Simulation summary

Crystal & Symmetry & Case & Method & Electron effective mass m* [mₑ] & experimental value \\
\hline
Si & C2/m & +2.4% biaxial strain in the (010) plane & DFT (r2SCAN) & 0.28 & unstrained Si (phase not stated): electron mass = 0.19 m_e (smallest effective mass) \\
tetragonal CoK5SeO2 & No. 123 & - & DFT (r2SCAN) & 0.74 & - \\